First-principles data

Sn3Ni7Pd2 in #156 / DFT-PBEsol / density of states within about 0.4 eV of the Fermi level: 0.734 states/eV per atom
VTi2WS8 in #35, (001) plane strained biaxially by +3.6% / DFT (r2SCAN) / density of states within about 0.4 eV of the Fermi level: 0.589 states/eV per atom / energy relative to the unstrained cell: 26.89 meV/atom / mean in-plane stress, positive in tension: 6.060 GPa
linnaeite (Co3S4), uniaxially strained by +1.5% along [001], zero transverse strain / DFT-PBE / density of states within about 0.4 eV of the Fermi level: 0.629 states/eV per atom
NbTaN2 in #150, uniaxial strain ε = +1.5% along [1-100] / DFT-PBE / density of states within about 0.4 eV of the Fermi level: 0.121 states/eV per atom
CaRuO3 in I4/mcm, on the lattice of SrRuO3 / DFT (r2SCAN) / density of states within about 0.4 eV of the Fermi level: 0.353 states/eV per atom / spin polarisation near the Fermi level: -87.17 % / largest spin moment on one atom: 1.452 μB
CrWFe2Ga4Ge4 in I-42m / DFT (r2SCAN) / density of states within about 0.4 eV of the Fermi level: 0.346 states/eV per atom / spin polarisation near the Fermi level: -23.02 % / largest spin moment on one atom: 2.215 μB
Ni4Pt in #12, FM / DFT-PBE / density of states within about 0.4 eV of the Fermi level: 1.456 states/eV per atom / spin polarisation near the Fermi level: -58.63 % / largest spin moment on one atom: 0.696 μB
Co9NbTi2 in #65 / DFT-PBEsol / density of states within about 0.4 eV of the Fermi level: 1.316 states/eV per atom
PdCo2VSi2 in #11 / DFT (LDA) / density of states within about 0.4 eV of the Fermi level: 0.831 states/eV per atom
WSeTe in Pm, +2% biaxial strain in the (001) plane / DFT (r2SCAN) / density of states within about 0.4 eV of the Fermi level: 0.278 states/eV per atom
Zn5Co5CdCa in #156 / WC / density of states within about 0.4 eV of the Fermi level: 0.911 states/eV per atom / spin polarisation near the Fermi level: -54.80 % / largest spin moment on one atom: 1.426 μB
Cu5In3O4 in #8, at p = 5 GPa / DFT-PBE (remark: doubtful) / density of states within about 0.4 eV of the Fermi level: 0.195 states/eV per atom
δ-MoN in #186, (0001) plane strained biaxially by +1% / DFT-PBE / density of states within about 0.4 eV of the Fermi level: 0.391 states/eV per atom
NiCoPt2Si8 in #160 / DFT (r2SCAN) / density of states within about 0.4 eV of the Fermi level: 0.194 states/eV per atom
Ti2ZrN3 in #12, (010) plane strained biaxially by -2.4% / DFT-PBEsol / density of states within about 0.4 eV of the Fermi level: 0.370 states/eV per atom / energy relative to the unstrained cell: 21.86 meV/atom / mean in-plane stress, positive in tension: -14.58 GPa
Sn2CdO3 in P4/nmm, on the lattice of Sn2ZnO3 / DFT (LDA) / density of states within about 0.4 eV of the Fermi level: 0.196 states/eV per atom